First-principles data

| Formula | Space group | Case | Functional | Result |
|---|---|---|---|---|
| GaY | Cmcm, #63 | - | r²SCAN | unscreened plasma energy of free electrons 3.23 eV; least unscreened plasma energy over polarisations 2.60 eV; lowest plasmon 13.41 eV; sunlight absorbed by an opaque piece 52 %; daylight through a 10 nm film 35 %; width of hyperbolic range 0.00 eV |
| ordered Cu2Br0.5Cl2.5 | Pmmn, #59 | - | r2SCAN+U | mean Bader basin volume (Cu) 12.9 Å³; mean Bader basin volume (Br) 30.5 Å³; mean Bader basin volume (Cl) 26.0 Å³ |
| Sr3ZnRhO6 | R-3c | - | r²SCAN | mean Bader charge (Sr) 1.59 e; mean Bader charge (Zn) 1.27 e; mean Bader charge (Rh) 1.49 e; mean Bader charge (O) -1.25 e |
| EuLi2GeSe3S | Cm, #8 | - | r²SCAN | nearest neighbours (Ge–S) 2.22 Å; nearest neighbours (Ge–Se) 2.36 Å; nearest neighbours (Li–S) 2.46 Å; nearest neighbours (Eu–S) 3.15 Å |
| OsCrLi2O6 | P21/c, #14 | - | HSE | calculated band gap 0.9 eV |
| InRhDy4 | F-43m, #216 | - | r²SCAN | permittivity at 633 nm (ε1) 3.5; permittivity at 633 nm (ε2) 15 |
| CuCa2Cs3Cl9 | C2/m, #12 | - | HSE | calculated least direct gap 2.63 eV |
| triclinic nickel metavanadate | - | - | r2SCAN+U shifted to the HSE06 gap | refractive index at long wavelengths 2.36; electronic permittivity 5.58; refractive index at 589 nm 2.48; birefringence at long wavelengths 0.155; birefringence at 589 nm 0.186; Abbe number 14 |
| FrVTe2 | C2/c | - | r2SCAN+rVV10 | site moments (V) 1.98 μB; site moments (Te) -0.10 μB |
| WCoIr2 | Cmcm | - | r²SCAN | nearest neighbours (W–Ir) 2.61 Å; nearest neighbours (Co–Ir) 2.63 Å |
| Ir12Sc2Si7 | P-6, #174 | recoil-free γ-ray resonance absorption by iridium-193 | r²SCAN | mean isomer shift against Ir metal -0.37 mm/s |
| Sn2MgNa2S6 | C2/m, #12 | - | r²SCAN | distance to the next valence band 0.05 eV |